DFT results

PBEsol run on MgZn5Se6 in P3m1 finished: hole effective mass mh* harmonically averaged over directions = 0.300 mₑ, VRH shear modulus G = 24.40 GPa, polycrystalline Young's modulus (Hill) = 64.60 GPa, c11 = 96.40 GPa, c12 = 47.02 GPa
MACE-MPA-0 (machine-learned potential) run on barium lanthanum oxide (Ba3LaO4) in I4/mmm finished: c44 = 38.56 GPa, ν (Hill average) = 0.276, longitudinal wave velocity of the polycrystalline aggregate = 4.139 km s⁻¹, polycrystalline shear wave velocity = 2.303 km s⁻¹, elastic Debye temperature θD = 276.1 K